[r²SCAN] rhombohedral BiCd₃O₆ [R3̄, No. 148]: formation energy from the elements = -1.02 eV atom⁻¹